First-principles data

amorphous indium-gallium oxide (1:1 In:Ga), In atom (neighbours O at 2.05, 2.14, 2.16, 2.19, 2.22 and 2.24 Å; nearest metal Ga at 2.91 Å; 3.42 Å from the defect) at an O vacancy (charge +2; the missing O was bonded to 1 In and 2 Ga; nearest metals Ga at 1.8 Å, In at 2.3 Å, Ga at 2.7 Å, Ga at 2.8 Å and In at 3.2 Å) by LAK ΔSCF on r2SCAN geometries (remark: not checked against measurements; a learned potential made the glass; includes a lasting rearrangement of the glass; without the cell's charged background, about 0.2 eV higher per unit of positive charge) => In 3d core-level binding energy shift relative to the In average in the defect-free film -0.66 eV